Simulation summary

transition-state theory on rev-vdW-DF2//r2SCAN+rVV10 (no better than guessing on published processes) gives the initial uptake of RuO4 after the inhibitor (dimethylamino)dimethyl(octyl)silane (100 Pa; a full layer wherever it stays) on bare Cu(111) versus methylated amorphous SiO2 (a model of SiOCH), with 2.8 Si-CH3 and 1.4 OH per nm² (precursor at 10 Pa) (remark: this method missed its lab check on sticking probabilities; first steps on ideal surfaces, not a film's selectivity; one patch of a glass that a learned potential made; the limits are for a further step that takes 1 s or no time; the slab may have a lower form; this approach missed its lab check on selectivity; uptake on Cu(111) may be too high; uptake on SiOCH may be too low) a lower limit of log10 of the uptake rate on Cu(111) over that on SiOCH (250 °C) of 9.2 and a upper limit of log10 of the uptake rate on Cu(111) over that on SiOCH (250 °C) of 12.1.